## ZnAl2Se2S2 (P-4)
GGA-PBEsol results
volume: 22 A^3/atom

## Sn₄Ni₂Pt (No. 166)
GGA-PBEsol results
density of states within about 0.2 eV of the Fermi energy: 0.344 states/eV per atom

## β-O (R-3m)
HSE06+D3(BJ) results
remark: doubtful: the cells may be in different spin or electronic states, so their differences needn't come from the stated change
calculated energy band gap: 4.6 eV

## Ni₃PtFe₄ (No. 12)
r²SCAN results
remark: doubtful: it includes the strain energy of another functional's geometry
formation enthalpy: -0.2 eV atom⁻¹